Calculated properties

compound & space group & functional & bulk elastic modulus [GPa] \\
\hline
YWB$_4$ & Pbam & r2SCAN & 229 \\
Y$_2$W$_3$Ge$_4$ & Pnma & r2SCAN & 156 \\
LiGe$_3$P$_3$ & Pmc2$_1$ & r2SCAN & 38 \\
BiSnO$_2$Cl & I4mm & r2SCAN+rVV10 & 49 \\
Nb$_3$VO$_8$ & Cmmm & r2SCAN+U & 223 \\
ordered NiGe$_{0.75}$Si$_{0.25}$ & P2$_1$/m & r2SCAN & 156 \\
Ge$_3$P$_4$ & P-43m & r2SCAN+rVV10 & 66 \\
CaNi$_7$C$_{32}$O$_{32}$ & R3 & r2SCAN+rVV10 & 10 \\
La$_6$Fe$_{13}$Al & I4/mcm & r2SCAN & 61 \\
MgIrO4 & P2/c & PBEsol & 143 \\
Zr$_2$Ge & P-62m & r2SCAN & 127 \\
ordered Cd$_{0.8}$Zn$_{0.2}$O & R3m & r2SCAN+rVV10 & 114 \\
L21 ThAu$_2$In & - & r2SCAN & 111 \\
Hf$_8$C$_3$N$_2$ & C2/m & r2SCAN & 183 \\
ZrMn$_6$GaGe$_5$ & P-6m2 & r2SCAN & 141 \\
ScBC & P6$_3$/mmc & r2SCAN & 231 \\
CaRh4Bi12 & Im-3 & r2SCAN & 77 \\
Li$_2$BaP$_2$ & I4/mmm & r2SCAN & 47 \\
TiV$_2$O$_4$ & C2/m & r2SCAN+rVV10 & 167 \\
CdAlSbTe & R3m & r2SCAN+rVV10 & 42 \\
ordered Zr$_{0.5}$Ti$_{0.5}$As & P4/mmm & r2SCAN & 113 \\
Sr$_8$MgMn$_{15}$Sb$_{16}$ & Cm & r2SCAN+rVV10 & 46 \\
HfZr$_4$N$_6$ & C2/m & PBEsol & 226 \\
BiNi$_7$S$_{16}$ & R-3 & r2SCAN & 86 \\